interstitial O near the interface of amorphous ZrO2 on amorphous Al2O3, 5.3 Å into the amorphous ZrO2 from interface 1, bonded to 3 Zr at charge +2, bonded to 3 Zr at charge -2 by HSE06 (remark: one site in one model; the defect moves or rebonds away from this site; its depth differs with its charge) → net spin moment (charge state +2) 2 μB, length of the O atom's shortest bond, to Zr (charge state +2) 2.070 Å, intrinsic atomic orbital (IAO) charge of the O atom (charge state +2) -0.76 e, largest Hirshfeld spin of one atom, on O (charge state +2) 1.01 μB
the aqueous cleavage of the Si-C bond of Si(OSiH3)(OH)2-CH3 (a cluster model of a low-k organosilicate) by NH2O⁻, 3 further explicit waters, etchant at 1 mol/L, an alternative to the lowest path found, direct path with no adduct by LC-ωPBE-D3(BJ)/SMD//B3LYP-D4 (remark: this method missed its lab check) → Gibbs energy barrier at 25 °C (largest rise from the reactants or any minimum reached first) 156.4 kJ/mol
the aqueous oxidation of the Ge-H bond of Ge(SiH3)3-H (a cluster model of SiGe) by H2O2 with F⁻, 3 further explicit waters, etchant at 1 mol/L, its parts already together, one-step oxidation by ωB97M-V/SMD//B3LYP-D4 (remark: this method missed its lab check; B3LYP-D4 and ωB97M-V disagree, so the saddle may be misplaced; probably too high, as this functional overestimates saddles with a long O-O bond; ωB97M-V's barriers for Ge and SiGe are far above those from measured etch rates) → Gibbs energy barrier at 25 °C (largest rise from the reactants or any minimum reached first) 156.6 kJ/mol, log10 of the Eyring rate per bond in s⁻¹ (25 °C, 1 mol/L of preassociated etchant) -14.6
ordered GeSe₀.₇₅S₀.₂₅ (space group P1̄), vanadium incorporated on the Ge sublattice, ordered alloy, host site 2i (neighbors: 1 × S, 2 × Se, ⟨d⟩ = 2.53 Å) by r2SCAN+rVV10 → Bader charge of the V atom (defect charge +1) 1.31 e, Bader charge of the V atom (defect charge 0) 1.21 e